{"compound": "BeCaPH", "space_group": "#156", "method": "diffusion Monte Carlo on cohesion (with LDA's fixed nodes, against r2SCAN+rVV10)", "cohesive energy correction ΔE_coh from diffusion quantum Monte Carlo [eV atom⁻¹]": -0.32}